First-principles data

RbZn2VMoO8 [C2/c], (110) surface / DFT (r2SCAN) / adsorption energy of H2O at a cation site: -1.27 eV / adsorption energy of NH3 at a cation site: -1.45 eV / adsorption energy difference (H2O minus NH3) at a metal or metalloid cation site: 0.17 eV
beta-SnF2 [P212121] / a fit to the RPA's screening (on r²SCAN's bands) / range-separation parameter of the model dielectric function: 1.23 Å⁻¹
trigonal Ba2LuScH2O4 [P3_121, no. 152] / DFT (r2SCAN) / shear modulus: 58 GPa / tensile modulus: 144 GPa
orthorhombic Ru3Si [Pnma, no. 62] / DFT (r2SCAN) / average volume per atom: 13.4 Å^3/atom
hexagonal CsTi3Bi5 [P6/mmm, no. 191] / r²SCAN+rVV10 / net magnetization: 0.00 Bohr magnetons per atom
tetragonal Pd5AlTe(001) slab [P4/mmm, no. 123] / DFT (r2SCAN) / workfunction: 5.13 eV
orthorhombic PaS2I [Cmcm, no. 63] / r²SCAN+rVV10 / net magnetization: 0.00 Bohr magnetons per atom
orthorhombic Cs2MgZn2Te4 [Ibam, no. 72] / DFT (r2SCAN) / density: 4.72 g cm⁻³ / decomposition energy (negative if stable): 5 meV atom⁻¹ / cohesive energy: 2.67 eV/atom